DFT results

Within ωB97M-V/C-PCM//B3LYP-D4, the H2SO4-facilitated splitting of the Si–N linkage of Si(OH)3-NHSiH3 (a molecular model of silicon nitride) by water in aqueous media (explicit solvation by 3 extra waters, 1 molar etchant in preassociated form, associative channel) (remark: this method missed its lab check; ωB97M-V's Si-N barriers are far below those from measured etch rates) is found to have a ΔG‡(25 °C, largest rise from reactants or any earlier minimum) of 26.7 kJ mol⁻¹ and a log₁₀(k_TST/s⁻¹) per bond (25 °C, [preassociated etchant] = 1 M) of 8.1.

Within transition-state theory on ωB97M-V//r2SCAN+rVV10, the reaction C6H6N* + H2O → aniline + OH* at a full inhibitor layer of aniline (bound by aniline + OH* → C6H6N* + H2O; 4.5 per nm²) on amorphous Al2O3 film surface with an areal OH density of 7.2/nm² (in-plane cell area 1.11 nm², pressure of the gas 10 Pa) (remark: r2SCAN+rVV10 missed its lab check on layers' densities and losses; one patch of a glass that a learned potential made; the slab has a lower form) is found to have a log10[k_des(product) (s⁻¹)] at 250 °C of 12.9.

wurtzite ZnO with Mg on 33.3% of the cation sites ((0001) film at 0% biaxial strain, one quasi-random Zn32Mg16O48 cell, single domain) was studied in r²SCAN (remark: not checked against measurements), where its stiffness tensor element c11 equals 207 GPa, its stiffness tensor element c12 equals 119 GPa, its stiffness tensor element c13 equals 106 GPa, its stiffness tensor element c33 equals 197 GPa and its stiffness tensor element c44 equals 44 GPa.

The band of the Si-O stretch of OH bonded to Si (mixed with the motion of the slab's own bonds; the higher in wavenumber of 2 such; one mode per cell) at the reacting site before the step O-H* + SiHCl3 → O-SiHCl2* + HCl on amorphous SiO2 surface model (OH coverage = 4.1 nm⁻²) (supercell cross-section 1.5 nm²) was studied in rev-vdW-DF2 (remark: such values missed their lab check in r2SCAN+rVV10; one small patch, and a learned potential made the glass), where its wave number (harmonic) equals 933 cm-1.

The etch step *TiF2 + HCl(g) → *TiF2-Cl + H (on 1 F) (HCl splitting its H-Cl bond) on fluorinated anatase TiO2(101), with 5.2 terminal F and 5.2 bridging F per nm² (supercell cross-section 1.16 nm²) was studied in r2SCAN+rVV10 (remark: not checked against measurements; other bonds change too; the product isn't quite the equation's), where its reverse activation barrier equals 0.77 eV.

A P-on-Ga antisite defect in zinc-blende GaP in F-43m (charge 0, atom: Ga with 4 P at 2.32 to 2.38 Å, 3.8 Å from the defect) was studied in r2SCAN ΔSCF (remark: such values missed their lab check, which had only other elements), where its Ga 2p core-electron binding energy shift (ΔCEBE) relative to the pristine lattice equals -0.29 eV, its initial-state component of the gallium 2p XPS chemical shift, referenced to the defect-free host equals -0.28 eV and its core-hole screening component of the gallium 2p XPS chemical shift vs. the defect-free crystal equals -0.01 eV.

Within harmonic transition-state theory on rev-vdW-DF2, the reaction AlCl* → Al* + Cl* on Al-terminated θ-CuAl2(001) (remark: this method missed its lab check on barriers) is found to have a log10 k_fwd (s⁻¹) at 200 °C of 10.9, a log10 k_fwd (s⁻¹) at 300 °C of 11.1, a log10 k_fwd (s⁻¹) at 400 °C of 11.3, a log10 of the reverse reaction rate per site in s⁻¹ at unit coverages and 300 °C of 8.7 and a log10 γ at 300 °C, γ = reaction probability per gas-surface collision of 0.0.

A Ga atom (bonded to 4 O; 3.91 Å from the defect) at an O vacancy holding two H (charge +2; as one H on metal and a hydroxyl; the missing O was bonded to 2 In, 1 Ga and 1 Zn; nearest metals Ga at 1.8 Å, In at 2.2 Å, Zn at 2.5 Å, In at 2.5 Å and In at 3.6 Å) in amorphous In-Ga-Zn oxide (In:Ga:Zn = 2:3:1) was studied in r²SCAN (remark: such values missed their lab check; a learned potential made the glass), where its ⁷¹Ga C_Q equals -20.2 MHz and its asymmetry ηQ of the quadrupole coupling tensor equals 0.26.

Within r2SCAN+rVV10 on rescaled rev-vdW-DF2 geometries, Ga in place of one Si atom in the top plane of the Si-terminated hexagonal MoSi2(10-11) surface (remark: the same calculation in rev-vdW-DF2 missed its lab check on pure metals) is found to have a substitution energy of Ga for Si (Ga referenced to gas-phase GaH3 minus 3/2 H2, Si to solid Si) of -1.42 eV and a seg. energy (ref. like site at depth 4.5 Å, negative favors this site) of -0.34 eV.

TS2 for Si–N bond cleavage in Si(NH2)3-NHCH3 (SiCN cluster model) by aqueous OH⁻ (3 further explicit waters, etchant at 1 mol/L, associative path; at this point: H transfer) was studied in ωB97M-V/SMD//B3LYP-D4, where its Si–N(leaving group) Wiberg bond index equals 0.51, its IAO charge on the central Si atom equals 1.69 e and its net atomic charge of the leaving N from IAO population analysis equals -0.76 e.

An O vacancy (charge +1; the missing O was bonded to 3 Ga; nearest metals Ga at 1.7 Å, Ga at 1.9 Å, Ga at 2.5 Å, Ga at 3.0 Å and Ga at 3.5 Å) in amorphous Ga2O3 was studied in HSE (remark: not checked against measurements; a learned potential made the glass), where its energy above the average of the two neighbouring charge states (positive values indicate a form that is never stable) equals 0.75 eV.

Within harmonic transition-state theory on RPBE//rev-vdW-DF2, the reaction N2H4* → 2 NH2* on Mo(110) precovered with 7.1 F per nm² (1.12 nm² cell) (remark: the layer rearranges into a higher form than its reference, and a lower one may exist; any barrier to entering the layer is left out) is found to have a base-10 logarithm of the reaction probability per incident gas molecule at 300 °C, if not blocked by the layer of -1.1.

Within HSE, interstitial N in zinc-blende GaAs in F-43m (charge 0, spin 1/2, about C2v symmetry, nucleus: Ga with 4 As at 2.41 to 2.44 Å, 2.41 Å from the atom with the most spin, mean of 2 alike) is found to have a ∫(ρ↑ − ρ↓) dV over the atom's Voronoi cell of 0.002 electrons, an integrated s spin density inside the atomic PAW sphere of -0.004 electrons, a net p-electron spin within the atom's projector augmented-wave sphere of -0.014 electrons and a d-projected spin magnetization within the atom's PAW sphere of 0.010 electrons.

The reaction La(acac)* + 2 F* → La vacancy + LaF2(acac)(g) at a top La atom (originally bonded to 9 F) on (0001) surface of LaF3 (1.33 nm^2 surface supercell) was studied in r2SCAN+rVV10 (remark: not checked against measurements), where its energy required for desorption of the etch product equals 5.92 eV.

the first transition state in the aqueous cleavage of the Ge-O bond of Ge(OH)3-OGe(OH)3 (a cluster model of GeO2) by HF with H3O⁺ (3 further explicit waters, etchant at 1 mol/L, its parts already together, associative path; at this point: Ge-F forms) was studied in B3LYP-D4/C-PCM, where its d(Ge–O) for the bond to the leaving group equals 1.776 Å, its magnitude of the imaginary vibrational frequency equals 123 cm-1, its germanium–fluorine separation along the forming bond equals 2.511 Å and its angle between the forming bond and the leaving-group bond equals 83 °.

Within HSE06 on r2SCAN geometries, an In atom (neighbours O at 2.10, 2.17, 2.19, 2.21, 2.25 and 2.34 Å; nearest metal Ga at 2.97 Å; 4.35 Å from the defect) at an O vacancy (charge +1; the missing O was bonded to 1 Ga and 2 Zn; nearest metals Ga at 1.7 Å, Zn at 2.1 Å, Zn at 2.4 Å, Ga at 3.2 Å and Ga at 3.4 Å) in InGaZnO4 in the amorphous phase (remark: a learned potential made the glass; it may ionize in a larger cell; this form is never the stable one in HSE06) is found to have a local s spin magnetization inside the PAW sphere of 0.002 electrons, an α minus β p-electron population in the atom's PAW sphere of 0.000 electrons and a local d spin magnetization in the PAW sphere of 0.000 electrons.